Computed values

## a-InGaZnO4 model prepared by cooling at 270 K/ps, Ga atom (neighbours O at 1.87, 1.90, 1.94 and 2.04 Å; H at 1.70 Å; nearest metal Ga at 3.04 Å; 1.7 Å from the defect) at an O vacancy holding two H (charge 0; as two H on metals; the missing O was bonded to 2 In and 2 Ga; nearest metals Ga at 1.8 Å, In at 2.1 Å, Ga at 2.4 Å, In at 2.5 Å and In at 3.6 Å)
r2SCAN results
remark: such values missed their lab check; a learned potential made the glass
C_Q (e²qQ/h) of ⁷¹Ga: 14.6 MHz
η (EFG): 0.61

## TiAlN2 (I4_1/amd), O bound to the Al vacancy, O coordinated by 2 Al, 3 Ti and 1 N, host N displaced from its lattice sites
r2SCAN+rVV10 on rescaled r2SCAN geometries results
remark: not checked against measurements; a site further from the vacancy may bind it more; the lone vacancy reconstructs, with one Ti atom moved from its own site to a site of Al
binding energy of interstitial oxygen to the vacancy excluding ZPE (positive for attraction): -0.13 eV
Eb(O–vacancy) for interstitial O (positive = bound, incl. r²SCAN ZPE): -0.13 eV

## MoOF4 + HI → MoOF3I + HF (gas-phase protonolysis)
ωB97X-D3(BJ) results
entropy of activation at 298 K with respect to the free reactants (singlet channel, 1 bar standard state): -141.6 J/(mol K)
zero-point energy correction to the activation enthalpy from separated reactants (singlet pathway): 0.5 kJ mol⁻¹

## BaF2(111), reaction Ba* + F* + Sn(acac)2(g) → Ba(acac)* + SnF(acac)(g) at a top Ba atom (originally bonded to 7 F), surface unit cell of 1.48 nm²
rev-vdW-DF2//r2SCAN+rVV10 results
remark: not checked against measurements
reaction energy of ligand uptake: 0.12 eV